First-principles data

Crystal	Symmetry	System	Theory	Ionization energy [eV]
AlSiP3	Pnma	(010) slab, top layer half a plane of P, then Al, from the bulk band edges	r2SCAN meta-GGA	5.11
AlCrTaO6 (aluminum chromium tantalum oxide)	P42nm	(100) slab, top layer 3 O, then AlCrTa, from the bulk band edges	r2SCAN meta-GGA	6.68